transition-state theory with Eckart tunneling on ωB97M-V//ωB97X-D3(BJ) gives the gas-phase conversion of TaI₅ to Ta(CH₃S)I₄ via protonolysis by CH₃SH with release of HI (remark: this method missed its lab check on rates) a log10 of the fraction of collisions leading to reaction at 100 °C (high-pressure limit) of -8.6, a log10 of the fraction of collisions leading to reaction at 200 °C (high-pressure limit) of -7.9, a log10 of the fraction of collisions leading to reaction at 300 °C (high-pressure limit) of -7.4 and a log10 of the fraction of collisions leading to reaction at 400 °C (high-pressure limit) of -7.1.

transition-state theory with Eckart tunneling on ωB97M-V//ωB97X-D3(BJ) predicts that the gas-phase ligand exchange MoCp2Cl2 + Al(CH3)3 → Mo(CH3)Cp2Cl + Al(CH3)2Cl (remark: not checked against measurements; spin-contaminated; a far lower saddle may exist; another path may be far faster) has a log10 of the fraction of collisions leading to reaction at 100 °C (high-pressure limit) of -9.8, a log10 of the fraction of collisions leading to reaction at 200 °C (high-pressure limit) of -9.1, a log10 of the fraction of collisions leading to reaction at 300 °C (high-pressure limit) of -8.6 and a log10 of the fraction of collisions leading to reaction at 400 °C (high-pressure limit) of -8.2.

transition-state theory with Eckart tunneling on ωB97M-V//ωB97X-D3(BJ) predicts that the gas-phase protolysis Rh(cod)Cp + HBr → Rh(cod)Br + CpH (cod: 1,5-cyclooctadiene) (remark: this method missed its lab check on rates) has a log10 of the fraction of collisions leading to reaction at 100 °C (high-pressure limit) of -13.3, a log10 of the fraction of collisions leading to reaction at 200 °C (high-pressure limit) of -11.5, a log10 of the fraction of collisions leading to reaction at 300 °C (high-pressure limit) of -10.3 and a log10 of the fraction of collisions leading to reaction at 400 °C (high-pressure limit) of -9.4.

transition-state theory with Eckart tunneling on ωB97M-V//ωB97X-D3(BJ) (ωB97X-V for some structures) predicts that the gas-phase conversion of W(CH₃O)Cl₅ to W(CH₃O)₂Cl₄ via protonolysis by CH₃OH with release of HCl (remark: this method missed its lab check on rates; part of the path wasn't followed, so the barrier may be higher) has a log10 of the fraction of collisions leading to reaction at 100 °C (high-pressure limit) of -14.2, a log10 of the fraction of collisions leading to reaction at 200 °C (high-pressure limit) of -12.5, a log10 of the fraction of collisions leading to reaction at 300 °C (high-pressure limit) of -11.3 and a log10 of the fraction of collisions leading to reaction at 400 °C (high-pressure limit) of -10.5.